{"formula": "Sr2CoGe", "sg": "R3m", "case": "-1% uniaxial strain along [0001]", "xc": "PBEsol", "calculated E_gap [eV]": 0.0}
{"formula": "Ti2SiCrC4", "sg": "P3m1", "xc": "PBEsol", "calculated E_gap [eV]": 0.0}
{"formula": "BiNS2F6", "sg": "Cmmm", "case": "+1.5% shear strain between [100] and [010]", "xc": "GW (G₀W₀@HSE06)", "calculated E_gap [eV]": 5.6}
{"formula": "MgHf3N4", "sg": "I4/mmm", "xc": "r2SCAN", "calculated E_gap [eV]": 0.0}